{"formula": "the reaction Al(N(CH3)2)2(Me-amd)* → Al(N(CH3)2)(Me-amd)* + N(CH3)2* on Al-terminated θ-CuAl2(001)", "case": "Me-amd: N,N'-dimethylacetamidinate", "xc": "r²SCAN+rVV10//rev-vdW-DF2", "remark": "this method puts whole depositions too far uphill", "reaction energy (each species adsorbed separately) [eV]": 0.06}
{"formula": "bare W(110)", "case": "reaction [CH2O]* + HfCp2Me2 → Me* + [CH2O]Hf(C5H5)2Me* (HfCp2Me2 = bis(cyclopentadienyl)dimethylhafnium) at a full inhibitor layer of trimethoxy(propyl)silane (bound by Si(nPr)(OMe)3 → SiC5H13O2* + CH2O* + ½ H2; 2.0 per nm²), 1.48 nm² cell", "xc": "r²SCAN+rVV10", "remark": "not checked against measurements", "reaction energy (from the separated reactants to the adsorbed products) [eV]": 0.31}
{"formula": "hydroxylated tetragonal SrTiO3(001), SrO-ended, with 3.3 OH that bridge two Sr and 3.3 lattice OH per nm²", "case": "etch step HCl(g) → Cl (on 2 Sr) + H (on 1 OH) (HCl splitting its H-Cl bond, starting over Sr and O), simulation cell with a 1.21 nm² cross-section parallel to the surface", "xc": "HSE06-D3(BJ)//r²SCAN+rVV10", "remark": "not checked against measurements; the surface is metastable, as it has a lower form", "reaction energy (from the separated reactants to the product) [eV]": -1.81, "energy of the same dissociation (from the separated reactants to its lowest product found, which may be bonded otherwise than in the equation) [eV]": -2.22}
{"formula": "MoF2(a) → MoF(a) + F(a) on the Mo(111) facet", "xc": "RPBE//rev-vdW-DF2", "remark": "this method puts whole depositions too far uphill", "reaction energy (each species adsorbed separately) [eV]": 0.02}